Calculated properties

## (10-11)-oriented Al7In6 surface in R-3m, film thickness 9.5 Å
PBEsol results
work function: 4.03 eV

## MoCo2, (001) film, about 8 Å thick ({0001} on the underlying hexagonal axes), with Ni for the outermost Co
HSE06 results
remark: doubtful
work function: 4.69 eV

## YFe4Sn6, (001) film, about 9 Å thick (on the ordered crystal's own axes), with Pb for the outermost Sn
HISS results
remark: doubtful
work function: 4.15 eV

## TaNb2W2Mo, (100) film, about 10 Å thick (on the ordered crystal's own axes), with Co for the outermost Mo
r2SCAN results
remark: doubtful
work function: 3.66 eV

## (001)-oriented SiZr2 surface in I4/mmm, film thickness 7.6 Å
LDA results
work function: 3.12 eV

## Hf4SiP in P4/mcc, (101) surface, 10.1 Å film
r2SCAN results
work function: 3.34 eV

## (100)-oriented NiPTa surface in Pnma, film thickness 6.0 Å
HISS results
work function: 5.17 eV

## Sc2FePt in P4/mmm, (110) surface, 4.5 Å film
r2SCAN+rVV10 results
work function: 3.24 eV

## (101)-oriented In2PdSn4Sr2 surface in I4/mmm, film thickness 11.4 Å
PBEsol results
work function: 3.80 eV

## (010)-oriented BBa2Ge2Ir2 surface in C2/m, film thickness 10.7 Å
r2SCAN results
work function: 3.44 eV

## (11-20)-oriented LaSSeY surface in R3m, film thickness 8.0 Å
LDA results
work function: 2.91 eV

## Fe4CoPt3 in I4/mmm, (100) surface, 9.4 Å film
r2SCAN results
work function: 4.76 eV

## (001)-oriented BCrW surface in Pnma, film thickness 10.6 Å
HSE06 results
work function: 4.50 eV

## Y4Ge2N in I4/mmm, (001) surface, 22.6 Å film
r2SCAN results
work function: 2.67 eV

## (100)-oriented CaNiSi3 surface in I4mm, film thickness 8.1 Å
LDA results
work function: 4.04 eV

## Ti3MoAl2 in P-3m1, (11-20) surface, 8.9 Å film
r2SCAN results
work function: 4.61 eV

## Ti4VGa5 in P4/mmm, (110) surface, 5.8 Å film
PBEsol results
work function: 4.17 eV

## (11-20)-oriented BaGa surface in P6_3/mmc, film thickness 11.2 Å
HSE06 results
work function: 2.60 eV

## (001)-oriented AuSbSn4 surface in C2/c, film thickness 5.9 Å
HISS results
remark: doubtful
work function: 4.46 eV

## (100)-oriented ClCuIO2Sr2 surface in I4mm, film thickness 9.9 Å
HISS results
work function: 4.84 eV

## (11-20)-oriented AuCuPt2 surface in P6_3/mmc, film thickness 6.9 Å
vdW-DF-cx results
work function: 4.81 eV

## (001)-oriented AlMnSi surface in P4/nmm, film thickness 5.7 Å
LDA results
work function: 4.66 eV

## (100)-oriented Ge2NpRh2 surface in I4/mmm, film thickness 4.0 Å
r2SCAN+SOC results
work function: 4.24 eV

## LaPd4Sn6, (001) film, about 10 Å thick (on the ordered crystal's own axes), with Pb for the outermost Sn
HSE06 results
work function: 4.11 eV